DFT results

[detailed balance with unit sticking on r2SCAN+rVV10//rev-vdW-DF2] Al(EtCp) adsorbed on Al-terminated RuAl(100) (remark: the same calculation in rev-vdW-DF2 missed its lab check on binding energies): log10 k_des (s⁻¹) at 200 °C = 4.8, log10 k_des (s⁻¹) at 300 °C = 7.0, log10 k_des (s⁻¹) at 400 °C = 8.6
[r2SCAN meta-GGA] zinc blende GaN with Mg on 8.33% of the cation sites and Hf on 8.33% of the cation sites, stress-free, one quasi-random Ga40Mg4Hf4N48 cell (remark: not checked against measurements): energy difference from the wurtzite phase, E − E_wurtzite = 17.9 meV per formula unit
[harmonic transition-state theory on optB88-vdW//rev-vdW-DF2] surface step CH3CHC(O)CHCCHC* + O* → CH2CHC(O)CHCCHC* + OH* on the (0001) face of ruthenium (remark: the same calculation in rev-vdW-DF2 missed its lab check on barriers): common logarithm of the rate constant of the forward reaction in s⁻¹ per site, at 200 °C and unit coverages = -1.0, common logarithm of the rate constant of the forward reaction in s⁻¹ per site, at 300 °C and unit coverages = 1.4, common logarithm of the rate constant of the forward reaction in s⁻¹ per site, at 400 °C and unit coverages = 3.2, log10 of the reverse rate constant in s⁻¹ at 300 °C, per site at unit coverages = 3.7
[PBE0-D3(BJ)//ωB97X-D3(BJ)] gas-phase dissociative electron attachment e⁻ + tBuCHO → CH3C(CH2)(CH3)CHO⁻ (rearranged) + H, parent molecule: 2,2-dimethylpropanal (remark: not checked against measurements): thermodynamic energy threshold E_thr at 0 K = 3.06 eV